Simulation summary

When NH3 adsorbed on a full inhibitor layer of aniline (bound by aniline → C6H6N* + ½ H2; 1.9 per nm²) on Ru(0001) (clean surface) (in-plane cell area 1.57 nm²) is calculated with transition-state theory on optB88-vdW//r2SCAN+rVV10 (remark: r2SCAN+rVV10 missed its lab check on layers' densities and losses), the Arrhenius parameter E_a of molecular desorption at 250 °C is 0.73 eV, the decadic logarithm of the molecular desorption rate constant in s⁻¹ at 150 °C is 8.3, the decadic logarithm of the molecular desorption rate constant in s⁻¹ at 250 °C is 9.9, the decadic logarithm of the molecular desorption rate constant in s⁻¹ at 350 °C is 11.1 and the decadic logarithm of the molecular desorption rate constant in s⁻¹ at 450 °C is 11.8.
We ran transition-state theory on r2SCAN+rVV10 on tricarbonyl(trimethylenemethane)ruthenium adsorbed on a full inhibitor layer of bis(dimethylamino)dimethylsilane (bound by SiMe2(NMe2)2 → SiC6H17N2* + ½ H2; 0.7 per nm²) on Co(0001) (clean surface) (in-plane cell area 1.47 nm²) (remark: not checked against measurements; with estimated vibrations) and found that its Arrhenius parameter E_a of molecular desorption at 250 °C is 2.24 eV, its lg(A/s⁻¹) for desorption of the undissociated molecule, T = 250 °C is 18.2, its decadic logarithm of the molecular desorption rate constant in s⁻¹ at 150 °C is -8.6, its decadic logarithm of the molecular desorption rate constant in s⁻¹ at 250 °C is -3.4 and its decadic logarithm of the molecular desorption rate constant in s⁻¹ at 350 °C is 0.0.
We ran transition-state theory on optB88-vdW//r2SCAN+rVV10 on trichloro(cyclopentadienyl)hafnium adsorbed on a full inhibitor layer of aniline (bound by aniline → C6H6N* + ½ H2; 2.0 per nm²) on W(110) (clean surface) (in-plane cell area 1.48 nm²) (remark: not checked against measurements; the adsorbed precursor has a lower state, perhaps behind a barrier; with estimated vibrations) and found that its Arrhenius parameter E_a of molecular desorption at 250 °C is 0.75 eV, its decadic logarithm of the molecular desorption rate constant in s⁻¹ at 150 °C is 9.7, its decadic logarithm of the molecular desorption rate constant in s⁻¹ at 250 °C is 11.5 and its decadic logarithm of the molecular desorption rate constant in s⁻¹ at 350 °C is 12.6.
We ran transition-state theory on ωB97M-V//r2SCAN+rVV10 on MoO2Br2 adsorbed on amorphous Ta2O5 with 4.7 OH per nm² (1.27 nm² cell) (remark: not checked against measurements; includes a surface proton's move; one patch of a glass that a learned potential made; the slab has a lower form) and found that its Arrhenius parameter E_a of molecular desorption at 250 °C is 1.32 eV, its decadic logarithm of the molecular desorption rate constant in s⁻¹ at 150 °C is 2.8, its decadic logarithm of the molecular desorption rate constant in s⁻¹ at 250 °C is 5.8, its decadic logarithm of the molecular desorption rate constant in s⁻¹ at 350 °C is 7.8 and its decadic logarithm of the molecular desorption rate constant in s⁻¹ at 450 °C is 9.3.
When MoO2Cl2 adsorbed on a full inhibitor layer of butylphosphonic acid (bound by BuPO3H2 + OH* → PC4H10O3* + H2O; 3.4 per nm²) on amorphous SiO2 with 4.1 OH per nm² (1.45 nm² cell) is calculated with transition-state theory on r2SCAN+rVV10 (remark: not checked against measurements; one patch of a glass that a learned potential made; the slab has a lower form; with estimated vibrations), the Arrhenius parameter E_a of molecular desorption at 400 °C is 0.80 eV, the lg(A/s⁻¹) for desorption of the undissociated molecule, T = 400 °C is 17.3, the decadic logarithm of the molecular desorption rate constant in s⁻¹ at 250 °C is 9.6, the decadic logarithm of the molecular desorption rate constant in s⁻¹ at 400 °C is 11.3 and the decadic logarithm of the molecular desorption rate constant in s⁻¹ at 550 °C is 12.4.
When butyl(dimethylamino)dimethylsilane adsorbed on amorphous HfO₂ with 6.7 OH/nm² (in-plane cell area 1.19 nm²) is calculated with transition-state theory on rev-vdW-DF2//r2SCAN+rVV10 (remark: not checked against measurements; crowded by its periodic images; one patch of a glass that a learned potential made), the Arrhenius parameter E_a of molecular desorption at 250 °C is 0.97 eV, the decadic logarithm of the molecular desorption rate constant in s⁻¹ at 150 °C is 8.9, the decadic logarithm of the molecular desorption rate constant in s⁻¹ at 250 °C is 11.1 and the decadic logarithm of the molecular desorption rate constant in s⁻¹ at 350 °C is 12.6.
We ran transition-state theory on r2SCAN+rVV10 on trimethylgallium adsorbed on a full inhibitor layer of aniline (bound by aniline → C6H6N* + ½ H2; 2.6 per nm²), less one molecule per cell, on Mo(110) (clean surface) (in-plane cell area 1.54 nm²) (remark: not checked against measurements; with estimated vibrations) and found that its Arrhenius parameter E_a of molecular desorption at 250 °C is 1.97 eV, its lg(A/s⁻¹) for desorption of the undissociated molecule, T = 250 °C is 18.4, its decadic logarithm of the molecular desorption rate constant in s⁻¹ at 150 °C is -5.1, its decadic logarithm of the molecular desorption rate constant in s⁻¹ at 250 °C is -0.6 and its decadic logarithm of the molecular desorption rate constant in s⁻¹ at 350 °C is 2.4.
When tetrakis(ethylmethylamido)hafnium adsorbed on a full inhibitor layer of acetylacetone (enol) (bound by Hacac → C5H7O2* + ½ H2; 2.7 per nm²) on Cu(111) (clean surface) (in-plane cell area 1.48 nm²) is calculated with transition-state theory on r2SCAN+rVV10 (remark: not checked against measurements; the inhibitors move aside, over an unknown barrier; with estimated vibrations), the Arrhenius parameter E_a of molecular desorption at 250 °C is 1.22 eV, the lg(A/s⁻¹) for desorption of the undissociated molecule, T = 250 °C is 21.1, the decadic logarithm of the molecular desorption rate constant in s⁻¹ at 150 °C is 6.6, the decadic logarithm of the molecular desorption rate constant in s⁻¹ at 250 °C is 9.4 and the decadic logarithm of the molecular desorption rate constant in s⁻¹ at 350 °C is 11.3.